Simulation summary

r²SCAN + T-matrix and Boltzmann transport predicts that F on P's site in zinc-blende InP (space group F-43m) (charge +2, F relaxed off the site, no free-carrier scattering, 1e20 defects/cm³) (remark: this method missed its lab check on dopants that give free carriers; the defect's scattering is probably a little low; rough, as a distortion around the defect is nearly unstable) has a mean phonon-defect scattering rate τ⁻¹ at a frequency of 0.5 THz of 0.72 ns⁻¹, a mean phonon-defect scattering rate τ⁻¹ at a frequency of 1 THz of 53 ns⁻¹, a mean phonon-defect scattering rate τ⁻¹ at a frequency of 1.5 THz of 96 ns⁻¹, a mean phonon-defect scattering rate τ⁻¹ at a frequency of 2 THz of 63 ns⁻¹ and a mean phonon-defect scattering rate τ⁻¹ at a frequency of 3 THz of 70 ns⁻¹.

ωB97M-V/SMD//B3LYP-D4 predicts that Si–Ge bond oxidation by peracetic acid in water (SiF<sub>3</sub>–GeH<sub>3</sub> cluster model of SiGe) (3 more waters included explicitly, 1 mol dm⁻³ etchant, oxidation proceeds stepwise) (remark: this method missed its lab check; ωB97M-V's barriers for Ge and SiGe are far above those from measured etch rates) has a gas-phase electronic energy term in the Gibbs free energy barrier ΔG‡ at 25 °C of 34.4 kJ mol⁻¹, a continuum solvation contribution to the Gibbs energy of activation at 25 °C of -39.8 kJ mol⁻¹, a ΔZPVE term in ΔG‡ (25 °C) of 1.1 kJ mol⁻¹, a thermal enthalpy component of the free energy barrier at 25 °C of 0.3 kJ mol⁻¹ and a −TΔS‡ at 25 °C of 53.4 kJ mol⁻¹.

DD-r²SCAN gives a complex of Se at a substitutional site and As at a substitutional site (SeSi–AsSi) in diamond cubic Si (space group Fd-3m) (μ<sub>tot</sub>(q = +1) = 0 μB, μ<sub>tot</sub>(q = 0) = 1 μB) (remark: from an extrapolated curve; such barriers missed their lab check, and real ones can be far lower) a classical electron trapping barrier from configuration-coordinate potential energy curves, defect charge +1 before capture of 0.27 eV.

RPBE on rescaled r²SCAN geometries gives a free-standing (110) nanofilm (thickness 0.68 nm) of tetragonal MoSi<sub>2</sub> (space group I4/mmm) (3 atomic layers thick, top surface covered by an ordered chlorine overlayer at 5.6 atoms nm⁻², T = 300 K, current ∥ [1-1-1]) (remark: not checked against measurements) a ballistic conductance per unit width for a Fermi level shift of -0.2 eV of 3.50 G₀/nm, a ballistic conductance per unit width for a Fermi level shift of -0.1 eV of 4.86 G₀/nm, a ballistic conductance per unit width for a Fermi level shift of +0.1 eV of 4.21 G₀/nm and a ballistic conductance per unit width for a Fermi level shift of +0.2 eV of 3.82 G₀/nm.